Simulation summary

Sr2Zn3CdO6 [C2], on the lattice of Ba2Zn3CdO6 by r2SCAN+D3(BJ) => computed direct band gap 1.296 eV
MgRh2 [Fd-3m] by PBEsol => formation energy per atom -0.19 eV per atom
tetragonal Co4LuLa3Si4 [I4mm] by r2SCAN => V/N 19.6 A^3/atom
trigonal Al2Ni [P-3m1] by PBEsol => computed energy band gap 0.00 eV